{"compound": "S at the Σ5 (210)[001] symmetric tilt grain boundary in bcc W", "system": "one solute atom per 0.90 nm²", "method": "r²SCAN", "remark": "this method missed its lab check", "solute segregation energy to the lowest-energy site from a substitutional site in bulk W (negative if bound) [eV]": -3.61}